Calculated properties

crystal  system  functional  remark  isotropic hyperfine parameter a for ²⁷Al [MHz]  ²⁷Al anisotropic hyperfine constant b (A∥ = a + 2b) [MHz]
w-AlN  Ti_Al-Hf_Al pair, charge -1, spin 3/2, about C1 symmetry, nucleus: Al with 4 N at 1.85 to 1.92 Å, 2.93 Å from the atom with the most spin  PBEsol on HSE06 geometries  the ground state is unsure; the isotropic part lacks core polarization  5.71  2.31